Calculated properties

the Σ33 (118)[1-10] symmetric tilt grain boundary in bcc W | r2SCAN | distance from the center of the largest interstitial hole to the nearest nucleus: 2.25 Å
($\bar{1}$ 5 $\bar{4}$)/($\bar{1}$ 2 $\bar{1}$) asymmetric tilt grain boundary with a 19.1° misorientation about [111] in fcc Rh | r2SCAN | maximum interstitial hole radius, hole centre to nearest atom centre: 2.15 Å